DFT results

compound  system  method  remark  result
[1-100] symmetric tilt grain boundary with boundary plane (11-27) in hcp Ru  -  r²SCAN + Landauer transport  this method missed its lab check; may not be converged  Sharvin-corrected specific resistance 0.739 fΩ m²; average probability of electron reflection 56.5 %; ballistic Landauer conductance per unit area 0.7647 ×10¹⁵ S/m²
bare Si(100), with buckled dimers (p(2×2)) versus methylated amorphous SiO2 (a model of SiOCH), with 2.8 Si-CH3 and 1.4 OH per nm²  initial uptake of BCl3 with no inhibitor, precursor at 10 Pa  transition-state theory on rev-vdW-DF2//r²SCAN+rVV10 (no better than guessing on published processes)  this method missed its lab check on sticking probabilities; first steps on ideal surfaces, not a film's selectivity; one patch of a glass that a learned potential made; the slab may have a lower form; this approach missed its lab check on selectivity; uptake on bare Si may be too high  Δlog₁₀(uptake rate) at 400 °C (bare Si minus SiOCH) 4.4